First-principles data

Calculations on a Zn atom (bonded to 4 O; 2.16 Å from the defect) at an O vacancy with one H 4.2 Å away (charge -1; as H on metal; the missing O was bonded to 2 In and 1 Zn; the metals nearest to the vacant site are In at 1.6 Å, In at 1.8 Å, Zn at 2.2 Å, Zn at 2.6 Å and In at 3.4 Å) in low-density a-InGaZnO4 (ρ = 5.24 g/cm³) with DFT (r2SCAN) (remark: not checked against measurements; a learned potential made the glass; metals trap two of the electrons, and in HSE06 such forms are almost never as stable as charge +1; without the cell's charged background, about 0.2 eV higher per unit of positive charge; with the core hole its sign may differ) yield a ΔE_B(Zn 1s, initial state) with respect to the pristine-film Zn average of -0.39 eV and an initial-state contribution to the Zn 1s binding energy shift, referenced to the same atom with no defect present of -0.48 eV.
With hybrid DFT (HSE06), we obtain for an As dangling bond (backed by two Ga and one As) with added NH2 near the interface of Al2O3 on As-terminated GaAs(001) (in GaAs, 1.2 Å from the lower As-terminated GaAs(001)/Al2O3 interface (no. 2)) (remark: one site in one model; the site was built around H, so may be tight; a lower structure may be missing; the passivant also bonds to other atoms; not checked against measurements) an energy released on binding a free NH2 radical (positive if bound), charge -1 throughout of 1.12 eV, a binding energy (positive if bound) relative to a free NH2 radical, Fermi level at the VBM of GaAs of 2.41 eV, an energy to remove the bound NH2 as a free radical, with E_F at mid-gap of GaAs of 1.79 eV and an E_b (positive = bound) vs. free NH2 radical, E_F = E_CBM of GaAs of 1.16 eV.
With DFT (r2SCAN), we obtain for Zr on Al's site near the interface of amorphous ZrO2 on amorphous Al2O3 (0.8 Å into the amorphous Al2O3 from interface 1, at a site bonded to 5 O) (remark: one site in one model; the glass itself may hold the carrier; includes a wider rearrangement of the stack; not converged with the cell's size; the same calculation in HSE06 missed its lab check) a (+1/0) charge transition level above the a-ZrO2 VBM of 3.52 eV and a (0/-1) charge transition level above the a-ZrO2 VBM of 3.58 eV.
Calculations on an O atom (bonded to 1 Ga and 3 Zn at 1.88 to 2.22 Å) in a-Ga-Zn-O (cation ratio Ga:Zn = 1:1) (quenched structure 5, no defects) with LAK on r2SCAN geometries (remark: such values missed their lab check; a learned potential made the glass; the sign means little, as η is near 1) yield a ¹⁷O quadrupolar coupling constant C_Q of -3.38 MHz.
Calculations on an O atom (neighbours Zn at 1.88 Å (which has 2 O), Zn at 1.99 Å (4 O), Zn at 2.10 Å (5 O), Zn at 2.13 Å (4 O); 2.88 Å from the defect) at an O vacancy holding one H (charge 0; as H on metal; the missing O was bonded to 2 Ga and 1 Zn; nearest metals Zn at 1.6 Å, Ga at 1.9 Å, Ga at 2.1 Å, Zn at 3.1 Å and Zn at 3.5 Å) in a-Ga-Zn-O (cation ratio Ga:Zn = 1:2) with DFT (r2SCAN) (remark: a learned potential made the glass; this form is never the stable one in HSE06) yield a s-like net spin within the atom's PAW radius of 0.003 electrons and a p-projected spin density integrated over the atomic PAW sphere of 0.057 electrons.
Calculations on acac(ads) + H2O2(ads) → Hacac(ads) + OOH(ads) on Co(0001) (Hacac: acetylacetone (enol), acac: acetylacetonate) with harmonic transition-state theory on RPBE//rev-vdW-DF2 (remark: only an estimate, as no saddle converged; a reactant or product has no intact minimum; further bonds break past the saddle) yield a lg(k_f/s⁻¹) at 200 °C, site-normalised, unit coverages of 0.2, a lg(k_f/s⁻¹) at 300 °C, site-normalised, unit coverages of 2.2 and a lg(k_f/s⁻¹) at 400 °C, site-normalised, unit coverages of 3.6.
Calculations on solid Fe(tBu-dad)2 (molecular crystal, space group Pnma, 4 formula units per primitive cell) with r2SCAN+rVV10//rev-vdW-DF2 (remark: the same calculation in rev-vdW-DF2 missed its lab check on differences between like compounds) yield a static-lattice sublimation energy of 131.7 kJ/mol and a subl. enthalpy (298 K, ΔE_static − 2RT approximation) of 126.7 kJ/mol.
With r2SCAN+rVV10, we obtain for the reaction H* + H* → H2(g) (recombinative desorption) at two bonded surface atoms (In-H and N-H) on otherwise clean InN(11-20) surface (1.40 nm² slab cell) a Bader partial charge of the reacting nitrogen atom at the transition state of -1.45 e and a Bader partial charge of the reacting indium atom at the transition state of 1.50 e.
With hybrid DFT (HSE06), we obtain for scandium replacing silicon in beta-SiC (3C polytype, charge 0, spin 1/2, about C3v symmetry, nucleus: Si with 4 C at 1.87 to 1.88 Å, 1.87 Å from the atom with the most spin, mean of 3 alike) (remark: the isotropic part lacks core polarization) a ²⁹Si HFC A_xx (principal value of smallest magnitude) of 25.3 MHz, an intermediate-magnitude principal value of the ²⁹Si hyperfine tensor of 26.9 MHz and a ²⁹Si HF tensor principal value A_ii (largest in magnitude) of 28.6 MHz.
With LAK on r2SCAN geometries, we obtain for an O atom (bonded to 3 In; 3.59 Å from the defect) at interstitial H (charge -1; as a hydroxyl; nearest metals Ga at 2.3 Å, Ga at 2.5 Å, In at 2.5 Å, In at 3.2 Å and In at 3.2 Å) in a-In-Ga-O (cation ratio In:Ga = 1:1) (remark: such values missed their lab check; a learned potential made the glass; metals trap two of the electrons, and in HSE06 such forms are almost never as stable as charge +1; includes a lasting rearrangement of the glass) a ¹⁷O quadrupolar coupling constant C_Q of 5.09 MHz.
With DFT (r2SCAN), we obtain for Nb (space group Im-3m) (in shear on (110) along [1-10], other stresses relaxed) (remark: past the first instability in r2SCAN) a strain perpendicular to the slip plane at a shear strain of 22.8% of 6.5 % and a strain perpendicular to the slip plane at a shear strain of 24.5% of 7.2 %.
Calculations on an ordered monolayer of the carboxylic acid C3H6O2 (R-COOH → RCOO* + ½ H2, R = ethyl) on pristine (111) facet of Al (1-molecule cell, 3.63 molecules/nm²) with optB88-vdW on rev-vdW-DF2 geometries (remark: this kind of calculation missed its lab check; such changes were mostly too negative; noisy by about 0.05 eV; a thicker slab binds a little more weakly) yield a change in work function after coating (Δφ) of -1.58 eV.
Calculations on an O atom (bonded to 3 In and 1 Zn; 3.01 Å from the defect) at interstitial H (charge -1; as a hydroxyl; nearest metals In at 2.2 Å, In at 2.5 Å, Zn at 2.5 Å, In at 2.9 Å and Zn at 3.2 Å) in a-In-Zn-O (cation ratio In:Zn = 2:1) with LAK on r2SCAN geometries (remark: such values missed their lab check; a learned potential made the glass; it may ionize in a larger cell; metals trap two of the electrons, and in HSE06 such forms are almost never as stable as charge +1) yield a ¹⁷O quadrupolar coupling constant C_Q of 1.58 MHz.
Calculations on polar orthorhombic (Pca21) ZrO2 with La on 6.25% of the cation sites and compensating vacancies on 1.56% of the O sites (ε = 0% (biaxial), (001) film, Zr30La2O63 SQS supercell, uniform P reversal, oxygen moving across the cation planes via a Pbcm structure) with r2SCAN+rVV10 (remark: not checked against measurements) yield a ferroelectric switching energy barrier of 126.3 meV per formula unit, an energy offset of the reversed-polarization state from the starting state, without dopant migration of 5.1 meV per formula unit and a P_s along c (ΔP/2) of 65.5 μC/cm2.
With RPBE//r2SCAN+rVV10, we obtain for the reaction O-H* + O-Zr(C5H5)(NMe2)2* → (O)2Zr(C5H5)(NMe2)* + HNMe2 (later ligand exchange; following O-H* + ZrCp(NMe2)3 → O-Zr(C5H5)(NMe2)2* + HNMe2; the grafted Zr is bonded to one O of the surface; one surface proton has also moved) on a-Ta2O5 with 4.7 OH/nm² (1.27 nm² slab cell) (remark: r2SCAN+rVV10 missed its lab check on barriers; a higher saddle may lie on the way; one patch of a glass that a learned potential made; the forward barrier counts from a state in which a bond has already changed; the saddle covers only a later part of the step; the saddle covers only part of the step; the saddle may be that of another motion; the starting surface has a lower form) an energy barrier of the reverse surface reaction, from adsorbed products of 0.07 eV.
Calculations on wurtzite-structure AlN containing 16.7 at.% magnesium and 16.7 at.% titanium relative to total cations ((0001) film biaxially strained by +2%, one Al32Mg8Ti8N48 SQS, P reversal in 48 f.u., lowest path found, path unconstrained) with r2SCAN+rVV10 (remark: not checked against measurements) yield a ferroelectric switching energy barrier of 60.8 meV per formula unit.
Calculations on a defect pair of manganese replacing gallium and a vacancy on the gallium sublattice in GaN (charge -3, spin 2, about Cs symmetry, nucleus: Ga with 4 N at 1.90 to 1.95 Å, 3.23 Å from the atom with the most spin) with PBEsol on HSE06 geometries (remark: may be spin-contaminated; the isotropic part lacks core polarization) yield an isotropic hf interaction constant a of ⁶⁹Ga of 23.0 MHz and an axial hyperfine coupling constant b of ⁶⁹Ga (with A∥ = a + 2b) of 1.12 MHz.
Calculations on the reaction O-H* + O-Ti(C5Me5)(OMe)2* → (O)2Ti(C5Me5)(OMe)* + MeOH (later ligand exchange; following O-H* + Ti(C5Me5)(OMe)3 → O-Ti(C5Me5)(OMe)2* + MeOH; the grafted Ti is bonded to one O of the surface) on hydroxylated anatase TiO2(001) surface with a terminal OH density of 4.7 nm⁻² (1.28 nm² slab cell) with rev-vdW-DF2//r2SCAN+rVV10 (remark: r2SCAN+rVV10 missed its lab check on barriers; a lower path may exist) yield an activation barrier of 0.43 eV, an energy barrier of the reverse surface reaction, from adsorbed products of 0.32 eV and an overall energy barrier including desorption (largest rise from any state to a later one) of 0.55 eV.
Calculations on Os on Ti's site in tetragonal SrTiO3 (space group I4/mcm) (charge +3, spin 1/2, about C1 symmetry, nucleus: Ti with 6 O at 1.86 to 2.11 Å, 4.0 Å from the atom with the most spin, mean of 2 alike) with hybrid DFT (HSE06) (remark: hardly checked against measurements for such a metal; some of the distortion may be the host's own) yield a ⁴⁷Ti isotropic hyperfine coupling constant of 0.58 MHz and a dipolar hyperfine constant T for ⁴⁷Ti (A∥ = a_iso + 2T) of -0.02 MHz.
With DFT (r2SCAN), we obtain for an O atom (of a hydroxyl; neighbours In at 2.16 Å (which has 6 O), In at 2.22 Å (5 O), Zn at 2.28 Å (5 O); H at 0.964 Å; 0.96 Å from the defect) at interstitial H (charge +1; as a hydroxyl; nearest metals In at 2.7 Å, In at 2.8 Å, Zn at 2.8 Å, Zn at 2.8 Å and Ga at 3.1 Å) in amorphous In-Ga-Zn oxide (In:Ga:Zn = 2:1:3) (remark: such values missed their lab check; a learned potential made the glass; includes a lasting rearrangement of the glass) a ¹⁷O quadrupolar coupling constant C_Q of -6.83 MHz and a η (EFG) of 0.42.
With RPBE on r2SCAN geometries, we obtain for hafnium replacing titanium in TiB2 (space group #191) (remark: not checked against measurements; may not be converged with the cell's size) a solution energy of Hf relative to bulk Hf and bulk Ti of 0.50 eV.
With r2SCAN + T-matrix and Boltzmann transport, we obtain for titanium replacing magnesium in MgO (charge state +1, 1 unpaired electron, free-carrier scattering neglected, defect concentration 1 × 10²⁰ cm⁻³) (remark: this method missed its lab check on dopants that give free carriers; the defect's scattering is probably a little low; leaves out scattering by the defect's spin or reorientation) a κ_L reduction at 300 K of 11 % and an excess thermal resistivity at 300 K of 2.2 m K/kW.
Calculations on Pd on Ge's site at the 90° Shockley partial in Ge (space group Fd-3m) (Burgers vector 1/6⟨112⟩, line along ⟨110⟩, glide plane (111), core structure: glide set, with the double-period reconstruction, one defect per 16.1 Å of line) with HSE06 on r2SCAN geometries (remark: the same calculation in r2SCAN missed its lab check in Si; an electronic state is unsure) yield a dislocation binding energy with the Fermi level at the middle of the band gap, positive if attractive, defect charge 0 in the bulk and -2 at the dislocation core of 1.25 eV, a defect–dislocation binding energy for q = 0, positive for attraction of 1.09 eV and a defect–dislocation binding energy for q = -1, positive for attraction of 1.21 eV.
With hybrid DFT (HSE06), we obtain for arsenic replacing oxygen in ZnO (total magnetic moment 0 μB for q = +5 and 1 μB for q = +4, metastable configuration at q = +5) (remark: it has rearranged away from the named sites; one charge is never the lowest (negative U); the same atoms are lower as another defect; an unsure charge correction; from an extrapolated curve; such values missed their lab check) an energy released on relaxing charge state +4 from the equilibrium geometry of charge state +5 to its own of 1.68 eV.
With optB88-vdW//rev-vdW-DF2, we obtain for the reaction Cu(acac)* + H* → Cu* + Hacac* on Al/Cu-terminated θ-CuAl2(101) (Hacac: acetylacetone (enol), acac: acetylacetonate) (remark: this method puts whole depositions too far uphill) a reaction energy for separately adsorbed reactants and products of 0.75 eV.
Calculations on an ordered monolayer of the alcohol C4H10O (R-OH → RO* + ½ H2, R = butyl) on pristine (111) facet of Rh (1-molecule cell, 5.36 molecules/nm²) with rev-vdW-DF2 (remark: not checked against measurements) yield a ΔE_rxn per molecule (vs uncoated surface + gas, negative if favourable) of -0.48 eV, a reaction energy per unit area relative to the uncoated surface and gas-phase molecules (negative = favorable) of -2.6 eV/nm² and a substrate work function before coating of 5.46 eV.
With transition-state theory on r2SCAN+rVV10, we obtain for an adsorbed Ni monomer on TiN(111) precovered with one monolayer of O in the positions of the next N atoms (remark: this method missed its lab check on barriers; an idealized termination) a jump rate per path along the easiest diffusion direction at 25 °C of 2.9e+08 s⁻¹, a jump rate per path along the easiest diffusion direction at 100 °C of 2.1e+09 s⁻¹, a jump rate per path along the easiest diffusion direction at 250 °C of 2e+10 s⁻¹ and a jump rate per path along the easiest diffusion direction at 400 °C of 6.9e+10 s⁻¹.
Calculations on a defect pair of germanium replacing aluminum and interstitial nitrogen in AlN (charge +1, spin 1/2, about Cs symmetry, nucleus: Al with 5 N at 1.91 to 2.22 Å, 3.22 Å from the atom with the most spin) with hybrid DFT (HSE06) yield a ²⁷Al quadrupolar coupling constant of -5.17 MHz, a quadrupole asymmetry parameter of 0.36, a Voronoi spin population of the atom of -0.003 electrons, a spin-up minus spin-down s occupation in the atom's PAW sphere of -0.001 electrons, a p-projected spin magnetization within the atom's PAW sphere of -0.001 electrons and an atomic d spin population ρ_d (PAW sphere) of -0.001 electrons.
With DFT (r2SCAN), we obtain for an O atom (bonded to 3 Ga; 3.93 Å from the defect) at an O vacancy (charge 0; the missing O was bonded to 3 Ga; nearest metals Ga at 1.4 Å, Ga at 1.6 Å, Ga at 2.3 Å, Ga at 3.1 Å and Ga at 3.6 Å) in glassy Ga2O3 (remark: not checked against measurements; a learned potential made the glass; with the core hole its sign may differ) a ΔE_B(O 1s, initial state) with respect to the pristine-film O average of 0.08 eV and an initial-state contribution to the O 1s binding energy shift, referenced to the same atom with no defect present of -0.01 eV.
Calculations on a polar o-phase (Pca21) Hf0.5Zr0.5O2 (010) film with 6 layers of metal ions and vacuum on both sides (polar axis c, Hf and Zr in alternate planes, 2×1 cell, bare, doped with 2 Gd for Hf and 1 O vacancy per 53 Å² cell, dopants in the second cation layer) with LDA on r2SCAN+rVV10 geometries (remark: not checked against measurements; includes a move of the O vacancy to the surface) yield a ΔE_sol (host + bixbyite Gd2O3 → doped host + monoclinic HfO2) of -0.214 eV per Gd and a change in the vacuum level difference across the slab relative to the undoped slab (surface closer to the dopants minus surface farther away) of -0.75 eV.
With DFT (r2SCAN), we obtain for an O atom (bonded to 1 In, 2 Ga and 1 Zn; 3.35 Å from the defect) at an O vacancy (charge 0; the missing O was bonded to 2 Ga and 1 Zn; nearest metals Ga at 1.6 Å, Zn at 1.7 Å, Ga at 2.2 Å, Ga at 2.6 Å and In at 3.3 Å) in amorphous mixed oxide of indium, gallium and zinc in the atomic proportions 1:4:1 (remark: not checked against measurements; a learned potential made the glass; with the core hole its sign may differ) a ΔE_B(O 1s, initial state) with respect to the pristine-film O average of 0.04 eV and an initial-state contribution to the O 1s binding energy shift, referenced to the same atom with no defect present of -0.06 eV.
With hybrid DFT (HSE06), we obtain for Mg on Al's site next to N on O's site in alpha-Al2O3 (space group R-3c) (charge 0, spin 1, about C1 symmetry, nucleus: O with 3 Al at 1.83 to 1.94 Å and 1 Mg at 2.07 Å, 2.7 Å from the atom with the most spin) a ¹⁷O Fermi contact term of -5.96 MHz, an axial component of the ¹⁷O hyperfine tensor, (A∥ − A_iso)/2 of -5.04 MHz, a Voronoi spin population of the atom of 0.053 electrons, a spin-up minus spin-down s occupation in the atom's PAW sphere of 0.002 electrons and a p-projected spin magnetization within the atom's PAW sphere of 0.047 electrons.